Calculated properties

| Crystal | Symmetry | Case | Method | Remark | Distance from Mn to O (the 2 nearest O) [Å] | Stretching force constant between Mn and O (the 2 nearest O) [eV/Å²] | Distance from Mn to O (the 3rd nearest O) [Å] | Stretching force constant between Mn and O (the 3rd nearest O) [eV/Å²] | Distance from Mn to O (the 4th nearest O) [Å] | Stretching force constant between Mn and O (the 4th nearest O) [eV/Å²] |
|---|---|---|---|---|---|---|---|---|---|---|
| GaInZnO₄ | R3m | Mn_{Zn} center, ordered model, charge +3, 2 unpaired electrons | DFT-PBEsol | its small supercell probably lowers the symmetry | 1.72 | 19.2 | 1.74 | 17.8 | 1.80 | 9.6 |